Simulation summary

rhombohedral ordered Cd0.5Hg0.5S [R3m], pressure: 4.5 GPa / HSE06 hybrid DFT (remark: without LO-TO splitting) / top zone-centre optical mode 322 cm-1